Crystal & Space group & Case & Functional & Remark & Result \\
\hline
CaMgCu2P2 & P-3m1 & neutral P interstitial (P_i), 24-atom simulation cell, with respect to the elemental phases & BEEF-vdW & - & defect formation enthalpy ΔH_f 1.9 eV \\
SrZrTeO6 & P312 & neutral Zr interstitial, 27-atom cell & HSE06 & - & calculated largest eigenvalue gap in the neighborhood of the Fermi level 3.323 eV; calculated occupied-unoccupied gap 3.323 eV \\
NbFeSe2 & P21/c & - & r2SCAN+D3(BJ) & - & DOS within ~0.4 eV of E_F 0.359 states/eV per atom; spin polarization near the Fermi level -17.92 %; maximum spin magnetic moment on a single atom 2.569 μ_B \\
Sr4RuFe3O12 & P4/mmm & - & PBEsol & doubtful: the cells may be in different spin or electronic states, so their differences needn't come from the stated change & DOS within ~0.4 eV of E_F 0.463 states/eV per atom; spin polarization near the Fermi level 16.06 % \\
CdAt2 & Fdd2 & - & PBEsol & - & directional harmonic mean hole mass ⟨1/m_h*⟩⁻¹ 0.383 m₀ \\
CuPdBiSe3 & P212121 & (0 0 1)-oriented surface, 20.0-Å-thick slab & PBEsol & - & CBM depth below vacuum 4.7 eV \\
HfMoN2 & P-6m2 & vanadium at the Mo position, dopant: V, 12.5% & r²SCAN & - & a 3.148 angstrom; lattice parameter c 10.21 angstrom; average bond length at the dopant site (6 nearest neighbors) 2.155 angstrom; relative change in volume per atom -0.817 % \\
CoAgAl2 & I-4m2 & (1 0 0)-oriented surface, 5.5-Å-thick slab & LDA & - & DOS within ~0.2 eV of E_F 0.692 states/eV per atom \\
NiNbO4 & C2/m & (1 0 0)-oriented surface, 11.4-Å-thick slab & HSE06 & doubtful: it includes the strain energy of another functional's geometry & surface energy 0.9 J/m^2 \\
Pt2CuZn & R-3m & (11-20)-oriented surface, 4.1-Å-thick slab & r2SCAN+SOC & - & work function Φ 4.8 eV \\
CaSb2O4 & C2/m & free-standing 2D crystal, 2 ML & r2SCAN+D3(BJ) & - & avg. NN distance r_NN 2.009 angstrom; thickness between the outermost atoms 15.57 angstrom; mean spacing of neighbouring layers 9.419 angstrom \\
MnRuCoGa & F-43m & - & PBEsol & - & c12 215.8 GPa; c44 145.9 GPa; maximum spin magnetic moment on a single atom 2.602 μ_B; Voigt-Reuss-Hill Poisson ratio ν_VRH 0.360 \\
MnZnCr3AlSe8 & R3m & - & PBEsol & - & maximum spin magnetic moment on a single atom 3.980 μ_B; mixing enthalpy with respect to R-3m Mn2Cr3AlSe8 and R-3m Zn2Cr3AlSe8 -0.732 meV atom⁻¹ \\
Pd8AuSn2 & Immm & (001) surface, 12.0 Å film & rev-vdW-DF2 & - & work function Φ 5.0 eV \\
MgCd5S6 & P3m1 & Te substituting for S (site 2 of 6), 1 in 18 & LDA & doubtful: it includes the strain energy of another functional's geometry & substitutional energy 0.9 eV \\
TiCuAl2 & R-3m & (11-20)-oriented surface, 4.2-Å-thick slab & r²SCAN & - & work function Φ 4.0 eV \\
Hf5Si4 & P41212 & Sn at the Si position (Sn_Si) (site 1 of 2), 1-in-16 replacement & SG4 & doubtful: it includes the strain energy of another functional's geometry & substitutional energy 1.6 eV \\
CsRbCa2H6 & Fm-3m & - & HSE06 & - & bulk modulus K 25 GPa \\
Fe2Te & P-3m1 & - & LDA & - & lowest zone-center optical phonon frequency (negative if imaginary) 83.63 1/cm \\
CaZn3Ge2 & C2/m & (1 0 0)-oriented surface, 21.5-Å-thick slab & LDA & doubtful: it includes the strain energy of another functional's geometry & surface energy 1.0 J/m^2 \\
CuNiP & F-43m & Au at the Ni position (Au_Ni), 1-in-8 replacement & HSE06 & doubtful: it includes the strain energy of another functional's geometry & substitutional energy 1.3 eV \\
LaAuAgGe2 & I-4m2 & (1 0 0)-oriented surface, 4.4-Å-thick slab & HSE06 & doubtful: it includes the strain energy of another functional's geometry & surface energy 1.1 J/m^2 \\
In3Ga3As2Sb4 & Pmm2 & B at the Ga position (B_Ga) (site 1 of 3), 1-in-6 replacement & r²SCAN & - & substitutional energy 1.9 eV \\
La2PtPd5 & Pbam & Zn at the Pt position (Zn_Pt), 1-in-4 replacement & MACE-MPA-0 (machine-learned potential) & - & substitutional energy 0.8 eV \\
TiRhCu2 & P4/mmm & - & PBEsol & - & DOS within ~0.4 eV of E_F 0.894 states/eV per atom \\
Ba3Pd7In2 & C2/m & (1 0 0)-oriented surface, 9.4-Å-thick slab & r²SCAN & - & surface energy 0.9 J/m^2 \\
4Hb-tantalum diselenide & - & Fe at the Ta position (Fe_Ta) (site 2 of 2), 1-in-12 replacement & LDA & - & DOS within ~0.4 eV of E_F 0.442 states/eV per atom \\
In3GaP2Sb2 & R3m & (11-20)-oriented surface, 8.6-Å-thick slab & PBEsol & - & CBM depth below vacuum 3.9 eV \\
CrAlF6 & R-3 & - & HSE06 & - & calculated largest eigenvalue gap in the neighborhood of the Fermi level 5.632 eV; calculated occupied-unoccupied gap 5.632 eV; maximum spin magnetic moment on a single atom 2.584 μ_B \\
ZrIrSi & - & (100)-cut slab, ~13 Å thick, outermost Si replaced by Pb & optB88-vdW & - & work function Φ 4.1 eV \\
Ca4PtBiO & I4mm & S substituting for O, 1 in 5 & HSE03 & - & DOS within ~0.4 eV of E_F 0.294 states/eV per atom \\
TiFeCuAl & F-43m & (1 1 0)-oriented surface, 4.1-Å-thick slab & HSE06 & doubtful: it includes the strain energy of another functional's geometry & surface energy 2.1 J/m^2 \\